Calculated properties

We ran RPBE//rev-vdW-DF2 on the elementary step CH3* + O* → CH2* + OH* on Mo(110) and found that its ΔE‡ from the separately adsorbed reactants is 1.44 eV.
We ran RPBE//rev-vdW-DF2 on the elementary step HCOOH* + O* → HCOO* + OH* on Ru(10-15) (remark: the barrier may be too low, as DFT didn't follow the whole path) and found that its ΔE‡ from the separately adsorbed reactants is 0.40 eV.